{"compound": "amorphous InGaZnO4 of low density (5.53 g/cm³)", "system": "Ga atom (bonded to 4 O; 3.97 Å from the defect) at an O vacancy holding one H (charge -1; as H on metal; the missing O was bonded to 1 Ga and 2 Zn; nearest metals Zn at 1.2 Å, Zn at 1.8 Å, Ga at 1.9 Å, Zn at 3.3 Å and Ga at 3.8 Å)", "method": "r²SCAN", "remark": "such values missed their lab check; a learned potential made the glass; it may ionize in a larger cell; metals trap two of the electrons, and in HSE06 such forms are almost never as stable as charge +1", "C_Q(⁷¹Ga) [MHz]": -16.2, "asymmetry ηQ of the quadrupole coupling tensor": 0.76}
{"compound": "amorphous-phase HfAl2O5", "system": "reaction Al-O + HCl → Al-Cl + H-O of one molecule with one Al-O bond, at one 1.8 Å bond selected for low transition-state and product energies, attacked Al coordinated by 4 O, leaving O by 3 Al, Al–O–Al angles of 120° and 131° to the breaking bond", "method": "PBE0-D3(BJ) on r²SCAN+rVV10 geometries", "remark": "a learned potential made the glass; the molecule falls apart with no barrier", "calculated Eg (supercell, Γ, product state) [eV]": 6.62}
{"compound": "TiC", "space_group": "Fm-3m", "system": "In on C's site", "method": "r²SCAN", "remark": "not checked against measurements", "In impurity formation energy, referenced to bulk In and diamond [eV]": 6.34}
{"compound": "monoclinic HfO2", "space_group": "P21/c, monoclinic", "system": "S_O–Ta_Hf pair, charge 0, spin 1/2, on the O site with 3 Hf at a mean 2.08 Å, about C1 symmetry, nucleus: O with 1 Ta at 2.11 Å and 3 Hf at 2.14 to 2.25 Å, 2.11 Å from the atom with the most spin", "method": "PBEsol on HSE06 geometries", "¹⁷O A_iso [MHz]": 0.55, "axial component of the ¹⁷O hyperfine tensor, (A∥ − A_iso)/2 [MHz]": -6.60, "net spin within the atom's Voronoi cell [electrons]": 0.061}
{"compound": "α-cristobalite SiO2(101) with 4.9 single silanols per nm²", "system": "loss peak (mostly the O-H stretch of OH bonded to Si) in the infrared difference spectrum (after less before, reacting groups only, field normal to the surface, 20 cm-1 line width) of the step O-SiMe3* + SiH2Cl2 → O-SiH2Cl* + SiMe3Cl (earlier: SiMe3(NMe2) binds at O-H and loses NMe2 as HNMe2), 1.6 nm² cell", "method": "r²SCAN+rVV10", "remark": "not checked against measurements; the product may have lower forms", "infrared (IR) absorption intensity lost per simulation cell, as for one line of the same height [km/mol]": 29}
{"compound": "atomic N on the Al-terminated γ-TiAl(110) surface", "system": "indices of the four-atom cell, the most weakly bound atom of an adsorbed layer of 4.4 N atoms/nm² (3 per cell), with the others left on the surface, most stable site", "method": "rev-vdW-DF2", "vibrational wavenumber of N in the frozen host (lowest of its three modes) [1/cm]": 435, "second lowest of the three N normal-mode frequencies in a rigid host [1/cm]": 558, "N local vibrational mode (LVM) frequency, highest of three, host frozen [1/cm]": 630}
{"compound": "near-interface V_Si in the pseudomorphic Si/Si0.75Ge0.25(001) heterostructure", "system": "7.4 Å into the Si from interface 1, at a site bonded to 4 Si", "method": "HSE", "remark": "one site in one model; this method missed its lab check", "U_eff (q = +1) [eV]": 0.08, "U_eff (q = 0) [eV]": 0.58, "U_eff (q = -1) [eV]": 0.24}
{"compound": "TiN", "space_group": "Fm-3m", "system": "adsorbed atomic F on the (100) surface, unreconstructed, with the step along [010], on the vicinal (501) surface with terraces 10.5 Å wide, one F per 8.4 Å of step, with F at the step, bonded to 1 Ti of the step's edge and 1 Ti of the step's foot", "method": "GGA-PBEsol", "remark": "converged only to about 0.04 eV", "work-function shift Δφ with respect to the clean surface [eV]": 0.34}
{"compound": "polar orthorhombic Hf0.25Zr0.75O2 with Ti substituting for 6.25% of the cations", "system": "zero stress, single Zr23Hf7Ti2O64 SQS, homogeneous polarization switching via Pbcm, O ions crossing the cation planes", "method": "r²SCAN+rVV10", "mean displacement of the anion sublattice relative to the cation sublattice [Å]": 0.704, "mean effective charge of an anion over its switching displacement [e]": -2.03}
{"compound": "gas-phase ion-pair formation e⁻ + TeMe(NHtBu) → Te(NHtBu)⁺ + CH3⁻ + e⁻", "method": "PBE0-D3(BJ)//ωB97X-D3(BJ)", "remark": "not checked against measurements; a ground state's spin is unsure", "thermochemical onset at 0 K [eV]": 9.64}
{"compound": "bare zinc-blende ZnS(110)", "system": "surface Zn atom (bonded to 3 S, and to O of the adsorbate; 0.3 Å below the adsorbate-free surface's top heavy atom) beside intact adsorbed acetylacetone (enol), adsorbed at an areal density of 0.82/nm²", "method": "PBEsol ΔSCF on r²SCAN+rVV10 geometries", "remark": "its lab check passed, but had no case like this", "Zn 2p3/2 BE shift from the substrate signal [eV]": -0.05}
{"compound": "bilayer of PtSSe (Se-Pt-S from the bottom) on H-MoTe2 in AbA BaC stacking", "system": "sites labeled bottom to top, uppercase for anions and lowercase for cations, strained to the same lattice parameter", "method": "optB86b-vdW", "remark": "not checked against measurements", "E_VBM − E_vac (top side) [eV]": -5.973, "conduction band minimum relative to the top vacuum level [eV]": -5.069}
{"compound": "silicon grain-boundary diffusion along the CSL Σ5 (310)[001] symmetric tilt boundary in face-centred cubic aluminum", "method": "RPBE", "remark": "the same calculation in r2SCAN missed its lab check", "segregation energy from the Al lattice interior, most stable bulk site as reference (negative = stable segregation) [eV]": -0.21}
{"compound": "cleavage of the Mo–O bond by HF in water for the MoO2(OH)-OMoO2OH cluster model of MoO3", "system": "1 additional explicit water molecule(s), 1 M etchant, pathway starting with coordination of the new group to the metal", "method": "LC-ωPBE-D3(BJ)/SMD//B3LYP-D4", "remark": "this method missed its lab check; includes the metal's uptake of water; the metal may hold too few waters; forms with a further bridge, which can be much lower, were left out", "ΔG of the reactant complex vs. separated reactants (25 °C) [kJ/mol]": 20.4, "Gibbs free energy of the first transition state (Mo-F bond formation and H transfer) relative to the separated reactants at 25 °C [kJ/mol]": 29.2, "Gibbs free energy of the intermediate (bond intact, new non-water ligand on the metal) relative to the separated reactants at 25 °C [kJ/mol]": -17.6, "G(product complex) − G(separated reactants) at 25 °C [kJ/mol]": 25.0}
{"compound": "the gas-phase dissociative ionization e⁻ + P(NH2)(NHtBu)2 → P(NHtBu)2⁺ + NH2 + 2 e⁻", "method": "r²SCAN-D4//ωB97X-D3(BJ)", "remark": "not checked against measurements", "thermochemical onset at 0 K [eV]": 8.37}
{"compound": "amorphous In-Ga-O with In:Ga = 1:5", "system": "O atom (neighbours Ga at 1.79 Å (which has 3 O), Ga at 2.07 Å (5 O), In at 2.13 Å (4 O); 2.61 Å from the defect) at an O vacancy with one H 3.9 Å away (charge 0; as H on metal; the missing O was bonded to 1 In and 2 Ga; the metals nearest to the vacant site are Ga at 1.8 Å, In at 1.8 Å, Ga at 2.3 Å, In at 3.3 Å and Ga at 3.5 Å)", "method": "LAK on r²SCAN geometries", "remark": "not checked against measurements; a learned potential made the glass; this form is never the stable one in HSE06", "¹⁷O a_iso [MHz]": -22.8, "¹⁷O hyperfine coupling Axx (smallest-magnitude principal value) [MHz]": -9.6, "principal value of A(¹⁷O) with the second-largest magnitude [MHz]": -10.0, "¹⁷O hyperfine tensor eigenvalue of greatest magnitude [MHz]": -48.9}